Simulation summary

Task: estimate the RPBE result for Pd on Rh on Ag(111).
Answer: d-band center εd -1.83 eV

Task: estimate the VASP (RPBE) result for Pd3Pt/Ag/Pd(111) at −0.5% strain, 50 °C.
Answer: d-band center εd -1.46 eV, energy change of the most favourable swap with the second atomic layer 0.19 eV, adsorption energy per adsorbed CO -1.50 eV and adsorbed CO coverage 0.50 ML